Within r2SCAN ΔSCF on r2SCAN+rVV10 geometries, a Cl atom (bonded to 3 Ru of the surface) of reacted SiMe2Cl2 (split into C2H6ClSi (on Ru) and Cl (on Ru)) on uncovered (0001) face of ruthenium (adsorption density 0.99 nm⁻²) (remark: not checked against measurements; other products may be lower) is found to have a core-level Cl 2p3/2 binding-energy shift (relative to Cl bonded to Si in gaseous SiMe2Cl2, after adding the adsorbate-free surface's work function) of -1.88 eV, an initial-state part of the Cl 2p3/2 shift (relative to Cl bonded to Si in gaseous SiMe2Cl2, after adding the adsorbate-free surface's work function) of 1.50 eV and a final-state (screening) part of the Cl 2p3/2 shift (relative to Cl bonded to Si in gaseous SiMe2Cl2, after adding the adsorbate-free surface's work function) of -3.38 eV. Within PBEsol ΔSCF on r2SCAN+rVV10 geometries, a Cl atom (bonded to Si; Cl-Si 2.12 Å; one of 3 alike) of intact adsorbed Si2Cl6 on bare a-InGaZnO4 (adsorption density 0.86 nm⁻²) (remark: not checked against measurements; one small patch, and a learned potential made the glass; at best metastable, as a reacted form is lower) is found to have a core-level Cl 2p3/2 binding-energy shift (relative to Cl bonded to Si in gaseous Si2Cl6) of -1.52 eV. Within HSE06 ΔSCF on r2SCAN+rVV10 geometries, a Cl atom (bonded to Si of the surface) of reacted BCl3 (split into BCl2 (on Si) and Cl (on Si)) on bare (100)-oriented silicon surface with asymmetric dimers in a primitive (2×2) pattern (adsorption density 0.85 nm⁻²) (remark: not checked against measurements; other products may be lower) is found to have a core-level Cl 2p3/2 binding-energy shift (relative to Cl bonded to B in gaseous BCl3) of -2.93 eV. A Cl atom (in Cl3Hf; bonded to Hf; Cl-Hf 2.42 Å) of the adsorbed product of the step O-H* + HfCl4 → O-HfCl3* + HCl on Al2O3 (amorphous, 7.2 surface OH per nm²) (adsorption density 0.90 nm⁻²) was studied in r2SCAN ΔSCF on r2SCAN+rVV10 geometries (remark: not checked against measurements; one small patch, and a learned potential made the glass; the surface is metastable, as it has a lower form; the product may have lower forms), where its core-level Cl 2p3/2 binding-energy shift (relative to Cl bonded to Hf in gaseous HfCl4) equals -2.44 eV, its initial-state part of the Cl 2p3/2 shift (relative to Cl bonded to Hf in gaseous HfCl4) equals -1.50 eV and its final-state (screening) part of the Cl 2p3/2 shift (relative to Cl bonded to Hf in gaseous HfCl4) equals -0.94 eV. A Cl atom (bonded to B, and to Hf of the surface) of intact adsorbed BCl3 on amorphous HfO2 with 6.7 OH per nm² (coverage 0.84 per nm²) was studied in r2SCAN ΔSCF on r2SCAN+rVV10 geometries (remark: not checked against measurements; one small patch, and a learned potential made the glass; a bond of the surface opens), where its core-level Cl 2p3/2 binding-energy shift (relative to Cl bonded to B in gaseous BCl3) equals -3.31 eV, its initial-state part of the Cl 2p3/2 shift (relative to Cl bonded to B in gaseous BCl3) equals -1.69 eV and its final-state (screening) part of the Cl 2p3/2 shift (relative to Cl bonded to B in gaseous BCl3) equals -1.62 eV. A Cl atom (in Cl2HfO; bonded to Hf; accepting an H bond from O; one of 2 alike) of the adsorbed product of the step O-HfCl3* + O → O-HfOCl2* + Cl (earlier: HfCl4 binds at O-H and loses Cl as HCl) on hydroxylated α-cristobalite SiO2(101) (single silanols, 4.9 OH/nm²) (adsorption density 0.61 nm⁻²) was studied in r2SCAN ΔSCF on r2SCAN+rVV10 geometries (remark: not checked against measurements; the product may have lower forms), where its core-level Cl 2p3/2 binding-energy shift (relative to Cl bonded to Hf in gaseous HfCl4) equals -1.07 eV, its initial-state part of the Cl 2p3/2 shift (relative to Cl bonded to Hf in gaseous HfCl4) equals -0.49 eV and its final-state (screening) part of the Cl 2p3/2 shift (relative to Cl bonded to Hf in gaseous HfCl4) equals -0.58 eV. A Cl atom (in Cl3Ge; bonded to Ge, and to Ir of the surface; one of 2 alike) of reacted GeCl4 (split into Cl3Ge (on Ir) and Cl (on Ir)) on uncovered (111) face of iridium (adsorption density 0.98 nm⁻²) was studied in PBEsol ΔSCF on r2SCAN+rVV10 geometries (remark: not checked against measurements; other products may be lower), where its core-level Cl 2p3/2 binding-energy shift (relative to Cl bonded to Ge in gaseous GeCl4, after adding the adsorbate-free surface's work function) equals -2.26 eV. Within r2SCAN ΔSCF on r2SCAN+rVV10 geometries, a Cl atom (in Cl3Si; bonded to Si; one of 2 alike) of reacted SiCl4 (split into Cl3Si (on N and Si) and Cl (on Si)) on pristine (0001) facet of β-phase Si3N4 (adsorption density 0.67 nm⁻²) (remark: not checked against measurements; the surface is metastable, as it has a lower form; other products may be lower) is found to have a core-level Cl 2p3/2 binding-energy shift (relative to Cl bonded to Si in gaseous SiCl4) of -1.09 eV, an initial-state part of the Cl 2p3/2 shift (relative to Cl bonded to Si in gaseous SiCl4) of 0.20 eV and a final-state (screening) part of the Cl 2p3/2 shift (relative to Cl bonded to Si in gaseous SiCl4) of -1.29 eV. A Cl atom (in Cl4Mo; bonded to Mo, and to Co of the surface; one of 2 alike) of reacted MoCl5 (split into Cl4Mo (on Co) and Cl (on Co)) on bare Co(0001) (coverage 1.19 per nm²) was studied in r2SCAN ΔSCF on r2SCAN+rVV10 geometries (remark: not checked against measurements; other products may be lower), where its core-level Cl 2p3/2 binding-energy shift (relative to Cl bonded to H in gaseous HCl, after adding the adsorbate-free surface's work function) equals -4.13 eV, its initial-state part of the Cl 2p3/2 shift (relative to Cl bonded to H in gaseous HCl, after adding the adsorbate-free surface's work function) equals 0.07 eV and its final-state (screening) part of the Cl 2p3/2 shift (relative to Cl bonded to H in gaseous HCl, after adding the adsorbate-free surface's work function) equals -4.20 eV. Within HSE06 ΔSCF on r2SCAN+rVV10 geometries, a Cl atom (in AlCl2; bonded to Al) of the adsorbed product of the step O-H* + AlCl3 → O-AlCl2* + HCl on hydroxylated wurtzite ZnO(0001), with 5.6 bridging OH per nm² (coverage 0.92 per nm²) (remark: not checked against measurements; the slab has an unscreened polarization field; the product may have lower forms) is found to have a core-level Cl 2p3/2 binding-energy shift (relative to Cl bonded to Al in gaseous AlCl3) of -3.97 eV. Within PBEsol ΔSCF on r2SCAN+rVV10 geometries, a Cl atom (bonded to Mo, and to Cu of the surface; one of 2 alike) of intact adsorbed MoCl5 on uncovered (111) face of copper (adsorption density 1.14 nm⁻²) (remark: not checked against measurements; may include a change of magnetic state) is found to have a core-level Cl 2p3/2 binding-energy shift (relative to Cl bonded to H in gaseous HCl, after adding the adsorbate-free surface's work function) of -4.06 eV. Within r2SCAN ΔSCF on r2SCAN+rVV10 geometries, a Cl atom (bonded to Ta, and to 2 Mo of the surface; one of 2 alike) of intact adsorbed TaCl5 on 0.5 ML O(3-fold hollow)/Mo(110)-(2×1) (adsorption density 0.89 nm⁻²) (remark: not checked against measurements; at best metastable, as a reacted form is lower) is found to have a core-level Cl 2p3/2 binding-energy shift (relative to Cl bonded to Ta in gaseous TaCl5, 2.32 Å from its heavy neighbour, after adding the adsorbate-free surface's work function) of -1.55 eV, an initial-state part of the Cl 2p3/2 shift (relative to Cl bonded to Ta in gaseous TaCl5, 2.32 Å from its heavy neighbour, after adding the adsorbate-free surface's work function) of 0.81 eV and a final-state (screening) part of the Cl 2p3/2 shift (relative to Cl bonded to Ta in gaseous TaCl5, 2.32 Å from its heavy neighbour, after adding the adsorbate-free surface's work function) of -2.36 eV. Within PBEsol ΔSCF on r2SCAN+rVV10 geometries, a Cl atom (bonded to Hf, and to In of the surface; one of 2 alike) of intact adsorbed HfCl4 on clean InP(110) slab (adsorption density 0.68 nm⁻²) (remark: not checked against measurements) is found to have a core-level Cl 2p3/2 binding-energy shift (relative to Cl bonded to Hf in gaseous HfCl4) of -2.32 eV.